Calculations on C8H10O8P2U in #14 with r2SCAN + spin-orbit coupling yield a spin-orbit-induced spin splitting in the valence band of 0.00 meV, a spin-splitting coefficient αVB of 0.00 eV Å, a SOC-induced conduction-band spin splitting of 0.00 meV and a SOC-induced spin-splitting parameter α (conduction band) of 0.00 eV Å. Calculations on K2Li4BiSb in #25 with r2SCAN + spin-orbit coupling yield a spin-orbit-induced spin splitting in the valence band of 0.00 meV and a SOC-induced conduction-band spin splitting of 0.00 meV. With r2SCAN + spin-orbit coupling, we obtain for Mg2SnSe4 in Pnma a spin-orbit-induced spin splitting in the valence band of 0.00 meV, a spin-splitting coefficient αVB of 0.00 eV Å, a SOC-induced conduction-band spin splitting of 0.00 meV and a SOC-induced spin-splitting parameter α (conduction band) of 0.00 eV Å. Calculations on CsKSnF4 in #107 with r2SCAN + spin-orbit coupling yield a spin-orbit-induced spin splitting in the valence band of 5 meV, a spin-splitting coefficient αVB of 0.11 eV Å, a SOC-induced conduction-band spin splitting of 30 meV and a SOC-induced spin-splitting parameter α (conduction band) of 0.18 eV Å. Calculations on C16H14N2O5 in P-1 with r2SCAN + spin-orbit coupling yield a spin-orbit-induced spin splitting in the valence band of 0.00 meV, a spin-splitting coefficient αVB of 0.00 eV Å, a SOC-induced conduction-band spin splitting of 0.00 meV and a SOC-induced spin-splitting parameter α (conduction band) of 0.00 eV Å. Calculations on Rb2(OH)I in #11 with r2SCAN + spin-orbit coupling yield a spin-orbit-induced spin splitting in the valence band of 0.00 meV, a spin-splitting coefficient αVB of 0.00 eV Å, a SOC-induced conduction-band spin splitting of 0.00 meV and a SOC-induced spin-splitting parameter α (conduction band) of 0.00 eV Å. With r2SCAN + spin-orbit coupling, we obtain for Zn2(SeO3)Cl2 in #14 a spin-orbit-induced spin splitting in the valence band of 0.00 meV, a spin-splitting coefficient αVB of 0.00 eV Å, a SOC-induced conduction-band spin splitting of 0.00 meV and a SOC-induced spin-splitting parameter α (conduction band) of 0.00 eV Å. Calculations on C14H8Br2 in #15 with r2SCAN + spin-orbit coupling yield a spin-orbit-induced spin splitting in the valence band of 0.00 meV, a spin-splitting coefficient αVB of 0.00 eV Å, a SOC-induced conduction-band spin splitting of 0.00 meV and a SOC-induced spin-splitting parameter α (conduction band) of 0.00 eV Å. Calculations on SrTiO3 in #11 with r2SCAN + spin-orbit coupling yield a spin-orbit-induced spin splitting in the valence band of 0.00 meV, a spin-splitting coefficient αVB of 0.00 eV Å, a SOC-induced conduction-band spin splitting of 0.00 meV and a SOC-induced spin-splitting parameter α (conduction band) of 0.00 eV Å. Calculations on KTP-type CsTiO(AsO4) with r2SCAN + spin-orbit coupling yield a spin-orbit-induced spin splitting in the valence band of 0.00 meV and a SOC-induced conduction-band spin splitting of 0.00 meV. Calculations on InTe in #12 with r2SCAN + spin-orbit coupling yield a spin-orbit-induced spin splitting in the valence band of 0.00 meV, a spin-splitting coefficient αVB of 0.00 eV Å, a SOC-induced conduction-band spin splitting of 0.00 meV and a SOC-induced spin-splitting parameter α (conduction band) of 0.00 eV Å. With r2SCAN + spin-orbit coupling, we obtain for PbTe in Cmcm a spin-orbit-induced spin splitting in the valence band of 0.00 meV, a spin-splitting coefficient αVB of 0.00 eV Å, a SOC-induced conduction-band spin splitting of 0.00 meV and a SOC-induced spin-splitting parameter α (conduction band) of 0.00 eV Å. Calculations on C14H9LaN2O10 in #2 with r2SCAN + spin-orbit coupling yield a spin-orbit-induced spin splitting in the valence band of 0.00 meV, a spin-splitting coefficient αVB of 0.00 eV Å, a SOC-induced conduction-band spin splitting of 0.00 meV and a SOC-induced spin-splitting parameter α (conduction band) of 0.00 eV Å. With r2SCAN + spin-orbit coupling, we obtain for TlAg2RhCl8 in P2/m a spin-orbit-induced spin splitting in the valence band of 0.00 meV, a spin-splitting coefficient αVB of 0.00 eV Å, a SOC-induced conduction-band spin splitting of 0.00 meV and a SOC-induced spin-splitting parameter α (conduction band) of 0.00 eV Å. With r2SCAN + spin-orbit coupling, we obtain for Rb2SnCl2F2 in I4/mmm a spin-orbit-induced spin splitting in the valence band of 0.00 meV, a spin-splitting coefficient αVB of 0.00 eV Å, a SOC-induced conduction-band spin splitting of 0.00 meV and a SOC-induced spin-splitting parameter α (conduction band) of 0.00 eV Å. With r2SCAN + spin-orbit coupling, we obtain for PdC6N2H18Cl2 in C2/m a spin-orbit-induced spin splitting in the valence band of 0.00 meV, a spin-splitting coefficient αVB of 0.00 eV Å, a SOC-induced conduction-band spin splitting of 0.00 meV and a SOC-induced spin-splitting parameter α (conduction band) of 0.00 eV Å.